First-principles data

Y5Pb3 (No. 193), (10-10) surface plane
functional: DFT (PBE)
surface energy γ: 1.0 J m⁻²

TaNbMo (Fmm2), (111) surface
functional: DFT (r2SCAN)
surface energy γ: 2.9 J m⁻²

CuZnS2 (No. 156), (0001) surface plane
functional: DFT (r2SCAN)
surface energy γ: 0.4 J m⁻²

CsBePSe4 (No. 82), (110) surface plane
functional: r²SCAN+rVV10
surface energy γ: 0.3 J m⁻²

SrNi2B2C (No. 139), (101) surface plane, no spin
functional: DFT (r2SCAN)
surface energy γ: 1.4 J m⁻²

YCo2B2 (No. 139), (103) surface plane, no spin
functional: r²SCAN+rVV10
surface energy γ: 2.5 J m⁻²

KSiHS (No. 62), (001) surface plane
functional: r²SCAN+rVV10
surface energy γ: 0.2 J m⁻²

Rb3TlAs2 (Ibam), (211) surface
functional: r²SCAN+rVV10
remark: perhaps lowered by a distortion
surface energy γ: 0.3 J m⁻²

ScRuGe (P-62m), (11-21) surface
functional: DFT (r2SCAN)
surface energy γ: 1.8 J m⁻²

Y3Th5Ru8 (No. 221), (100) surface plane
functional: r²SCAN+rVV10
surface energy γ: 1.6 J m⁻²

CaPdPtSi2 (No. 107), (100) surface plane
functional: DFT (r2SCAN)
surface energy γ: 1.1 J m⁻²

nickel disulfide (NiS2) (No. 15), (102) surface plane, no spin
functional: r²SCAN+rVV10
surface energy γ: 0.7 J m⁻²

AlB2-type calcium diboride, (11-21) surface plane, another cut
functional: DFT (PBE)
surface energy γ: 1.0 J m⁻²

Ba2PtAg (Pmn21), (011) surface
functional: DFT (r2SCAN)
surface energy γ: 0.5 J m⁻²

PaN2 (No. 225), (331) surface plane
functional: r²SCAN+rVV10
surface energy γ: 0.5 J m⁻²

PbTi2SnO6 (P1), (021) surface
functional: r²SCAN+rVV10
surface energy γ: 0.7 J m⁻²